First-principles data

compound & case & theory & remark & net growth per cycle (GPC) of Rh at 200 °C [atoms/nm²] \\
\hline
thermal ALD of Rh on Rh(111) using RhF$_6$ and N$_2$H$_4$ & doses: 10 Pa for 2 s then 100 Pa for 10 s, with 5 s purges & a mean-field microkinetic model on rev-vdW-DF2 (worse than guessing on published processes) & this model missed its lab check; saturation is unsure, as dense layers rebuild the surface; no growth of Rh; that may be false, as this functional puts deposition too far uphill; a gap in growth may be false, as a full layer can jam in the model & 0.060 \\